DFT results

compound  space group  system  theory  remark  smallest-magnitude principal value of the ¹¹⁹Sn hyperfine tensor [MHz]  ¹¹⁹Sn hyperfine A-tensor eigenvalue with the second-largest absolute value [MHz]  tin-119 hyperfine tensor eigenvalue with the largest absolute value [MHz]
rutile SnO2  P42/mnm  Ga on Sn's site next to In on Sn's site, charge -1, spin 1/2, about Cs symmetry, nucleus: Sn with 6 O at 2.06 to 2.08 Å, 4.79 Å from the atom with the most spin, mean of 2 alike  HSE  the isotropic part lacks core polarization  9.17  11.5  11.5